Crystal & System & Method & Remark & Result \\
\hline
Ir6 cluster adsorbed on the bare TiN(111) surface with Ti termination & most stable structure located, not reacted with the substrate & RPBE & the same calculation in r2SCAN+rVV10 missed its lab check; a larger cell may hold a lower, longer shape; the slab's magnetism may be an artefact & binding energy per atom against isolated adatoms (positive if bound) -0.09 eV; energy to detach one atom as an isolated adatom -0.62 eV; energy per atom relative to the bulk metal -0.61 eV; binding energy per atom against free atoms (positive if bound) 7.14 eV; energy to split into adsorbed clusters of 4 and 2 atoms -0.46 eV; energy to split into adsorbed clusters of 3 and 3 atoms -0.49 eV \\
3-atom ruthenium cluster adsorbed on the (2×1)-reconstructed Si(100) surface passivated by one NH₂ and one H per dimer, with all NH₂ aligned on one side of the row & lowest-energy structure found, surface reactions included & rev-vdW-DF2 & the same calculation in r2SCAN+rVV10 missed its lab check; may include a change of the surface itself; an atom lies within the surface; it reacts with the surface, and a lower structure may well be missing & binding energy per atom against isolated adatoms (positive if bound) 0.53 eV; energy per atom relative to the bulk metal 1.20 eV; binding energy per atom against free atoms (positive if bound) 5.96 eV \\
Rh_4 cluster on α-cristobalite SiO₂(101) with 4.9 Si-CH₃ groups per nm² & most stable structure located, not reacted with the substrate & r2SCAN+rVV10 & this method missed its lab check; an atom lies within the surface; rests on an intact structure that is metastable against reacting with the surface & binding energy per atom against isolated adatoms (positive if bound) 1.24 eV; energy to detach one atom as an isolated adatom 2.63 eV \\
adsorbed rhodium cluster of 3 atoms on clean α-Al₂O₃(0001) & most stable structure located, not reacted with the substrate & PBEsol & the same calculation in r2SCAN+rVV10 missed its lab check; the flat form isn't level & binding energy per atom against isolated adatoms (positive if bound) 1.25 eV; energy to detach one atom as an isolated adatom 2.13 eV; energy per atom relative to the bulk metal 2.96 eV; binding energy per atom against free atoms (positive if bound) 3.72 eV \\